Within evGW0@r2SCAN, Rb2ZrCl6 [P-3m1] is found to have a computed energy band gap of 6.7 eV.

Within rev-vdW-DF2, orthorhombic ordered Hf1.5Ti0.5Sn [Fmm2] is found to have a computed energy band gap of 0.0 eV.

Within HSE, Hf3NbCN3 [Immm] (on the lattice of Hf3ZrCN3) is found to have a computed energy band gap of 0.0 eV.

orthorhombic MoW2Co [Ama2] was studied in PBEsol+SOC, where its computed energy band gap equals 0.0 eV.